Simulation summary

We ran RPBE ΔSCF on r2SCAN+rVV10 geometries on a surface Si atom (bonded to 3 Co and 3 Si, and to F of the adsorbate; 0.1 Å below the adsorbate-free surface's top heavy atom; one of 2 alike) beside reacted NF3 (split into N (on Co and Si) and 3 × F (on Si)) on CoSi<sub>2</sub>(111) without adsorbates, its outer trilayer consisting of one Co plane between two Si planes (areal coverage of 0.91 per square nanometer) (remark: its lab check passed, but had no case like this; other products may be lower) and found that its binding energy of the Si 2p3/2 photoemission line (zero at the Fermi level, calibrated using one measured line) is 99.97 eV and its Si 2p3/2 binding energy shift relative to the substrate peak is 0.48 eV. When a surface Si atom (bonded to 4 N, and to F of the adsorbate; 1.8 Å below the adsorbate-free surface's top heavy atom) beside reacted XeF2 (split into Xe (with no bond to the surface) and 2 × F (on Si)) on non-crystalline Si<sub>3</sub>N<sub>4</sub> functionalized with NH<sub>2</sub> at 4.3 groups/nm² and NH at 4.3 groups/nm² (areal coverage of 0.86 per square nanometer) is calculated with HSE06 ΔSCF on r2SCAN+rVV10 geometries (remark: its lab check passed, but had no case like this; one small patch, and a learned potential made the glass; the surface is metastable, as it has a lower form; other products may be lower), the Si 2p3/2 binding energy (referenced to the vacuum level of the adsorbate-free surface, calibrated to one measured line) is 105.61 eV and the Si 2p3/2 binding energy shift relative to the substrate peak is 0.35 eV. We ran PBEsol ΔSCF on r2SCAN+rVV10 geometries on a surface Si atom (bonded to 3 Si, and to O of the adsorbate; 0.3 Å below the adsorbate-free surface's top heavy atom) beside reacted WOCl4 (split into Cl2OW (on Si) and 2 × Cl (on Si)) on bare Si(100) p(2×2) surface with tilted dimers (areal coverage of 0.85 per square nanometer) (remark: its lab check passed, but had no case like this; other products may be lower) and found that its Si 2p3/2 binding energy (referenced to the vacuum level of the adsorbate-free surface, calibrated to one measured line) is 105.50 eV and its Si 2p3/2 binding energy shift relative to the substrate peak is 1.16 eV. When a Si atom (bonded to 2 N and 2 C) of gaseous bis(dimethylamino)dimethylsilane (SiMe2(NMe2)2) (molecule in isolation) is calculated with RPBE ΔSCF on r2SCAN+rVV10 geometries, the Si 2p3/2 binding energy (referenced to the vacuum level, calibrated to one measured line) is 105.85 eV and the silicon 2p3/2 core-electron binding energy shift (ΔCEBE) from Si bonded to 4 H in gaseous SiH<sub>4</sub> is -1.25 eV. When a Si atom (in SiH; bonded to H, and to 3 Ru of the surface) of the adsorbed product of the step SiH3(NiPr2) → SiH3* + NiPr2* on bare Ru(0001) (coverage 0.99 per nm²) is calculated with r2SCAN ΔSCF on r2SCAN+rVV10 geometries (remark: its lab check passed, but had no case like this; the product may have lower forms), the binding energy of the Si 2p3/2 photoemission line (zero at the Fermi level, calibrated using one measured line) is 99.79 eV. When a Si atom (in a molecule with no bond to the surface; bonded to N and 3 C; one of 2 alike) of intact adsorbed SiMe3(NHSiMe3) on a-SiO<sub>2</sub> functionalized with OH at 4.1 groups/nm² (areal coverage of 0.69 per square nanometer) is calculated with PBEsol ΔSCF on r2SCAN+rVV10 geometries (remark: its lab check passed, but had no case like this; one small patch, and a learned potential made the glass; the surface is metastable, as it has a lower form), the Si 2p3/2 binding energy (referenced to the vacuum level of the adsorbate-free surface, calibrated to one measured line) is 105.70 eV and the Si 2p3/2 binding energy shift relative to the substrate peak is -2.89 eV. When a Si atom (bonded to 2 H, and to 2 Cu of the surface) of intact adsorbed SiH2I2 on bare Cu(111) (coverage 1.14 per nm²) is calculated with PBEsol ΔSCF on r2SCAN+rVV10 geometries (remark: its lab check passed, but had no case like this; partly dissociated, with a bond stretched by over 18%; at best metastable, as a reacted form is lower), the binding energy of the Si 2p3/2 photoemission line (zero at the Fermi level, calibrated using one measured line) is 100.21 eV. We ran RPBE ΔSCF on r2SCAN+rVV10 geometries on a Si atom (in C3H9Si; bonded to 3 C, and to O of the surface) of reacted SiMe3Cl (split into C3H9Si (on O) and Cl (on Mo)) on Mo(110)-(2×1) with 0.5 ML of O in threefold hollow sites (areal coverage of 0.89 per square nanometer) (remark: its lab check passed, but had no case like this; other products may be lower) and found that its binding energy of the Si 2p3/2 photoemission line (zero at the Fermi level, calibrated using one measured line) is 100.87 eV. We ran r2SCAN ΔSCF on r2SCAN+rVV10 geometries on a Si atom (bonded to 3 Cl and Si, and to O of the surface) of intact adsorbed Si2Cl6 on clean MgO(100) surface (areal coverage of 0.71 per square nanometer) (remark: its lab check passed, but had no case like this; a bond of the surface opens) and found that its Si 2p3/2 binding energy (referenced to the vacuum level of the adsorbate-free surface, calibrated to one measured line) is 107.15 eV. When a surface Si atom (bonded to H, Si and Ge, and to O of the adsorbate; level with the adsorbate-free surface's top heavy atom) beside reacted Hf(OMe)4 (inserted into a surface Ge-Si bond) on H-terminated Si<sub>0.5</sub>Ge<sub>0.5</sub>(100)-(2×1) (one H per dimer atom) (areal coverage of 0.82 per square nanometer) is calculated with r2SCAN ΔSCF on r2SCAN+rVV10 geometries (remark: its lab check passed, but had no case like this; one random arrangement of the alloy; other products may be lower), the Si 2p3/2 binding energy (referenced to the vacuum level of the adsorbate-free surface, calibrated to one measured line) is 105.27 eV, the Si 2p3/2 binding energy shift relative to the substrate peak is 1.32 eV, the initial-state term of ΔE<sub>B</sub>(Si 2p3/2) relative to the substrate line is 0.77 eV and the final-state contribution to the Si 2p3/2 core-level shift relative to the substrate peak is 0.55 eV. We ran RPBE ΔSCF on r2SCAN+rVV10 geometries on a surface Si atom (bonded to 4 Ni and Si, and to Cl and W of the adsorbate; 0.2 Å above the adsorbate-free surface's top heavy atom) beside intact adsorbed WOCl4 on bare NiSi(010), in the setting Pnma, whose b is the shortest axis (coverage 0.89 per nm²) (remark: its lab check passed, but had no case like this; the thin slab distorts; the surface is metastable, as it has a lower form; at best metastable, as a reacted form is lower) and found that its binding energy of the Si 2p3/2 photoemission line (zero at the Fermi level, calibrated using one measured line) is 99.77 eV and its Si 2p3/2 binding energy shift relative to the substrate peak is 0.10 eV. When a Si atom (in F3Si; bonded to 3 F, and to N of the surface) of reacted SiF4 (split into F3Si (on Al and N) and F (on Al)) on clean AlN(10-10) surface (areal coverage of 1.08 per square nanometer) is calculated with HSE06 ΔSCF on r2SCAN+rVV10 geometries (remark: its lab check passed, but had no case like this; other products may be lower), the Si 2p3/2 binding energy (referenced to the vacuum level of the adsorbate-free surface, calibrated to one measured line) is 109.13 eV. When a Si atom (bonded to 3 H, and to Ti of the surface) of intact adsorbed SiH4 on bare C54-TiSi2(001) (coverage 0.64 per nm²) is calculated with RPBE ΔSCF on r2SCAN+rVV10 geometries (remark: its lab check passed, but had no case like this; the thin slab distorts; the surface is metastable, as it has a lower form), the binding energy of the Si 2p3/2 photoemission line (zero at the Fermi level, calibrated using one measured line) is 99.94 eV and the Si 2p3/2 binding energy shift relative to the substrate peak is 0.87 eV. When a Si atom (in SiH; bonded to H, and to O and 3 Ir of the surface; one of 2 alike) of reacted Si2H6 (split into HOSi (with O from the slab, on Ir), 4 × H (on Ir) and SiH (on Ir and O)) on Ir(111), with a quarter layer of O in fcc hollows (2×2) (coverage 0.98 per nm²) is calculated with PBEsol ΔSCF on r2SCAN+rVV10 geometries (remark: its lab check passed, but had no case like this; other products may be lower), the binding energy of the Si 2p3/2 photoemission line (zero at the Fermi level, calibrated using one measured line) is 100.60 eV.